DFT results

Q: What does r2SCAN+rVV10 give for GaN$_4$SbZn$_2$ (space group P2$_1$/c, monoclinic)?
A: The net magnetic moment μ is 0.00 μB/atom.

Q: What does r2SCAN meta-GGA give for As$_2$Ba$_3$GaLiO$_5$Sc$_2$(105) (space group I$\bar{4}$m2, tetragonal) (remark: may be polar)?
A: The surface energy per unit area is 0.84 J/m2.

Task: estimate the HSE06 hybrid DFT result for Fe$_2$GeO$_5$ (space group Pmc2$_1$, orthorhombic).
Answer: formation energy per atom -1.67 eV/atom

Task: estimate the HSE06 hybrid DFT result for CuK$_3$Sb$_2$ (space group P2$_1$, monoclinic).
Answer: theoretical smallest direct band-gap energy E$_g$,dir 1.34 eV and theoretical fundamental gap including spin–orbit effects 1.28 eV

Q: What does HSE06 fit to orders give for Cs$_2$FeNiO$_4$ (space group P$\bar{1}$, triclinic) (transition: Néel)?
A: The mean-field T_N from exchange constants fitted to magnetic orderings in HSE06 is 1355 K, the Curie–Weiss temperature Θ$_{CW}$ from a spin-model fit to HSE06 energies of magnetic orders is -1338 K, the HSE06 spin-wave bandwidth from exchange constants fitted to magnetic orderings is 226 meV and the magnon velocity from HSE06 energy mapping is 52.8 km/s.

Task: estimate the r2SCAN+rVV10 result for AlFeSb (space group P3m1, trigonal).
Answer: mass density 5.23 g/cm3, decomposition energy (negative if stable) 153 meV atom⁻¹, cohesive energy 3.86 eV/atom and DOS at E$_F$ 0.29 per eV per atom

Task: estimate the r2SCAN meta-GGA result for Li$_3$O (space group Pm$\bar{3}$m, cubic).
Answer: cell volume per atom 13.8 Å^3/atom

Q: What does r2SCAN+rVV10 give for GaNO$_6$Zn$_2$ (space group P2$_1$/c, monoclinic)?
A: The mass density is 4.52 g/cm3, the decomposition energy (negative if stable) is 57 meV atom⁻¹ and the cohesive energy is 4.12 eV/atom.